Computed values

## CuInSn (P4/nmm)
GGA-PBEsol results
density of states N(E) averaged over approximately E_F ± 0.4 eV: 0.376 states/eV per atom

## Co₁₂NbTa₃ (Cmmm, No. 65), neutral cobalt-site vacancy (site 4 of 4), 32-atom cell
GGA-PBEsol results
density of states N(E) averaged over approximately E_F ± 0.4 eV: 1.143 states/eV per atom

## Ag₇Au₂InSn₂ (Amm2, No. 38), neutral silver-on-gold antisite defect, 36-atom cell
HSE results
density of states N(E) averaged over approximately E_F ± 0.4 eV: 0.273 states/eV per atom

## YPd2Sb (P63/mmc)
vdW-DF-cx results
density of states N(E) averaged over approximately E_F ± 0.4 eV: 0.569 states/eV per atom

## Ga₈RuZr₂ (P4/mmm, No. 123), indium substituting for gallium (site 2 of 3), 1 in 32
r²SCAN results
density of states N(E) averaged over approximately E_F ± 0.4 eV: 0.351 states/eV per atom

## Al₃GaN₃P (Cm, No. 8), magnesium substituting for aluminum (site 4 of 6), 1 in 18
GGA-PBEsol results
density of states N(E) averaged over approximately E_F ± 0.4 eV: 0.074 states/eV per atom

## Ca₂MgNi₂ (P4/mbm, No. 127)
r2SCAN+rVV10 results
density of states N(E) averaged over approximately E_F ± 0.4 eV: 0.631 states/eV per atom

## In₃Te₄ (R3̄m, No. 166), boron substituting for tellurium (3-fold site), 1 in 16
HSE06+D3(BJ) results
remark: doubtful
density of states N(E) averaged over approximately E_F ± 0.4 eV: 0.185 states/eV per atom

## ScIrCoIn (F-43m), Hf substituting for Sc, 1 in 8
HSE results
density of states N(E) averaged over approximately E_F ± 0.4 eV: 0.439 states/eV per atom

## UFe4Al8 (C2/m), neutral Al vacancy (12-fold site), 26-atom cell
GGA-PBEsol results
remark: doubtful
density of states N(E) averaged over approximately E_F ± 0.4 eV: 1.077 states/eV per atom
spin polarisation near the Fermi level: 17.90 %
total spin moment m_s of the cell: 12.26 μB
maximum local spin moment: 1.362 μB

## Ag₃Al₆TaTi₂ (I4mm, No. 107), neutral titanium-on-tantalum antisite defect, 48-atom cell
SOGGA results
density of states N(E) averaged over approximately E_F ± 0.4 eV: 0.662 states/eV per atom

## AlCo₃Ti₂ (P4/mmm, No. 123), neutral aluminum-site vacancy, 24-atom cell
GGA-PBEsol results
density of states N(E) averaged over approximately E_F ± 0.4 eV: 0.784 states/eV per atom
spin polarisation near the Fermi level: 20.26 %
total spin moment m_s of the cell: 4.636 μB
maximum local spin moment: 0.797 μB

## Ga₃LaNi (I4mm, No. 107), tin substituting for gallium (6-fold site), 1 in 15
HSE results
density of states N(E) averaged over approximately E_F ± 0.4 eV: 0.349 states/eV per atom

## MgInVO4 (Imma), Cd substituting for In, 1 in 4
PBEsol+SOC results
density of states N(E) averaged over approximately E_F ± 0.4 eV: 0.428 states/eV per atom
total spin moment m_s of the cell: 6.999 μB
maximum local spin moment: 1.611 μB
highest atom-resolved orbital moment m_L in absolute value: 0.057 μB

## InAuNiSn (P3m1), neutral In interstitial, 36-atom cell
r²SCAN results
density of states N(E) averaged over approximately E_F ± 0.4 eV: 0.416 states/eV per atom

## Pt4Pd5In4 (P-1), neutral Pd vacancy (site 3 of 3), 26-atom cell
optB88-vdW results
density of states N(E) averaged over approximately E_F ± 0.4 eV: 0.439 states/eV per atom

## 312 MAX phase C₂Hf₃Sn, neutral carbon-site vacancy, 36-atom cell
r2SCAN+SOC results
density of states N(E) averaged over approximately E_F ± 0.4 eV: 0.317 states/eV per atom

## C₂InMgZr₄ (P6̄m2, No. 187), silicon substituting for indium, 1 in 4
DFT-LDA results
density of states N(E) averaged over approximately E_F ± 0.4 eV: 0.545 states/eV per atom

## Bi₃La₈SeTe₄ (R3̄m, No. 166), molybdenum substituting for bismuth, 1 in 6
HSE results
density of states N(E) averaged over approximately E_F ± 0.4 eV: 0.373 states/eV per atom

## CoGdSi₃ (Fmm2, No. 42)
HSE results
density of states N(E) averaged over approximately E_F ± 0.4 eV: 0.241 states/eV per atom
spin polarisation near the Fermi level: 3.14 %
maximum local spin moment: 7.071 μB

## B₂Nb₃ (P4/mbm, No. 127), manganese substituting for niobium (12-fold site), 8.33% Mn
GGA-PBEsol results
density of states N(E) averaged over approximately E_F ± 0.4 eV: 0.360 states/eV per atom

## Si₁₅Sn (P3m1, No. 156), neutral silicon-site vacancy (site 11 of 15), 64-atom cell
HISS results
density of states N(E) averaged over approximately E_F ± 0.4 eV: 0.058 states/eV per atom

## S₂Ta (R3̄m, No. 166), ruthenium substituting for tantalum, 12.5% Ru
r2SCAN+rVV10 results
density of states N(E) averaged over approximately E_F ± 0.4 eV: 0.348 states/eV per atom

## Au₈Ba₃Sn₃ (C2/m, No. 12), copper substituting for gold (8-fold site), 4.17% Cu
GGA-PBEsol results
density of states N(E) averaged over approximately E_F ± 0.4 eV: 0.410 states/eV per atom